DFT results

- GaAs, pair made of B incorporated on the Ga sublattice and Ga on the As site (BGa–GaAs), charge -1, spin 1/2, about Cs symmetry, nucleus: Ga with 3 As at 2.46 to 2.52 Å and 1 Ga at 2.52 Å, 2.52 Å from the atom with the most spin, mean of 2 alike: HSE (remark: the isotropic part lacks core polarization) Fermi contact term for ⁶⁹Ga 545 MHz, Ga-69 dipolar hyperfine constant A_dip (A∥ = A_iso + 2A_dip) 42.4 MHz
- GaN, pair made of Al incorporated on the Ga sublattice and B incorporated on the Ga sublattice (AlGa–BGa), charge +1, spin 1/2, about Cs symmetry, nucleus: N with 1 Al at 1.89 Å and 2 Ga at 1.94 Å, with the most spin: r²SCAN on HSE06 geometries (remark: in a test radical the isotropic part was over 25% off the all-electron value) ¹⁴N Fermi contact hyperfine constant 51.5 MHz, ¹⁴N anisotropic hyperfine constant b (A∥ = a + 2b) 35.8 MHz
- reaction Ti(N(CH3)2)3(Cp)* → Ti(N(CH3)2)3* + (Cp)* on Si/Ti-terminated C54-TiSi2(131) (axes a < b < c): r²SCAN+rVV10//rev-vdW-DF2 (remark: the same calculation in rev-vdW-DF2 missed its lab check; an adsorbate's ring lies on the surface, and has nearly left its metal) intrinsic activation energy of the surface step, from the adsorbed reactant 0.16 eV
- rutile SnO₂, Ir incorporated on the Sn sublattice (IrSn), charge +1, spin 1, about D2h symmetry, nucleus: Ir with 6 O at 1.94 to 1.97 Å, part of the defect and with the most spin: r²SCAN on HSE06 geometries (remark: transition-metal guests' couplings missed their lab check; the orbital term is left out, and may be large; the isotropic part lacks core polarization; in a test radical the isotropic part was over 25% off the all-electron value) anisotropic ¹⁹³Ir hyperfine constant b (A∥ = a + 2b) 9.27 MHz
- the reaction Mo((CH3)3CN)2(N(CH3)2)2* → Mo((CH3)3CN)2(N(CH3)2)* + N(CH3)2* on Mo(321) precovered with 3.0 N(CH3)2 per nm², 1.67 nm² cell: harmonic transition-state theory on optB88-vdW//rev-vdW-DF2 (remark: the same calculation in rev-vdW-DF2 missed its lab check on clean surfaces' barriers; any barrier to entering the layer is left out; may be too fast, as any rise to the separated fragments isn't counted) log10 of the reactive uptake coefficient at 300 °C, excluding site blocking by the layer -15.8
- the reaction SiH(CH3)3* → SiH(CH3)2* + CH3* on Ru(0001) precovered with 11.8 F per nm², 1.02 nm² cell: harmonic transition-state theory on RPBE//rev-vdW-DF2 (remark: only an estimate, as no saddle converged; may be too fast, as any rise to the separated fragments isn't counted) log10 of the reactive uptake coefficient at 300 °C, excluding site blocking by the layer -33.3
- Si(111), with one H on each top Si atom, after 5.2 exchanges per nm² of H for Cl, one impact of a neutral 50 eV Ar atom, incident along the normal, on a line that passes 1.16 Å from Cl 2.0 Å above the top and 1.16 Å from Si 0.1 Å below the top, slab at 0 K: RPBE on r²SCAN geometries (remark: not checked against measurements; a longer run might end differently; the slab is thin for this impact; one trajectory, not a mean) E(relaxed slab) + E(departed species at rest) − E(initial slab) − E(free projectile) 10.57 eV
- oxygen vacancy (V_O) close to the interface of indium-terminated InAs(001) with Al₂O₃, 3.2 Å into the amorphous Al2O3 from interface 2, the lower cation-terminated (001) face of InAs against Al2O3, at a site bonded to 3 Al, Fermi level at the VBM of InAs, against O2 molecules: HSE (remark: one site in one model; not checked against measurements) formation energy of the defect with charge q = +1 5.36 eV
- am-Ga₂O₃, O atom (bonded to 3 Ga; 3.62 Å from the defect) at an O vacancy (charge +2; the missing O was bonded to 3 Ga; nearest metals Ga at 1.4 Å, Ga at 2.0 Å, Ga at 2.3 Å, Ga at 2.7 Å and Ga at 3.3 Å): HSE06 on r²SCAN geometries (remark: such values missed their lab check; a learned potential made the glass) ¹⁷O C_Q 4.58 MHz
- bare amorphous Al2O3, etch step CHF3(g) → CF2 (near the surface, with no covalent bond to it) + F (on 1 Al) + H (on 1 O) (CHF3 breaking its C-F bond), 1.11 nm² cell: r²SCAN+rVV10 (remark: one patch of a glass that a learned potential made; other bonds change too; charges from the smooth valence density) Bader charge of the reacting O atom at the transition state -1.53 e, Bader charge of the reacting Al atom at the transition state 2.49 e, Bader charge of the reacting C atom at the transition state 1.45 e, Bader charge of the reacting F atom at the transition state -0.74 e
- an O vacancy near the interface of HfO2/SiO2 on Si0.5Ge0.5(001) strained to Si, 0.3 Å into the Si0.5Ge0.5 from interface 1, the upper (001) face of Si0.5Ge0.5 against SiO2, total charge 0, reaction: Si-Si + H2O → Si-OH + H-Si: r²SCAN (remark: one path at one site in one model; not checked against measurements) E_IS relative to neutral site + H₂O(g) -1.63 eV, relative energy of the transition state (zero: separated neutral site and H₂O gas molecule) 1.56 eV, final-state energy on the reaction path, measured from the unreacted neutral site and isolated H₂O -0.05 eV
- cubic Sc2O3 (space group Ia-3), Ni on Sc's site, on the 8a site with 6 O neighbours at a mean 2.12 Å: HSE (remark: less sure for a partly filled d or f shell; a charge may not be stable; the host's gap may be too narrow; this method missed its lab check) (-/2-) CTL above the VBM 5.52 eV, (-/2-) CTL below the CBM 0.19 eV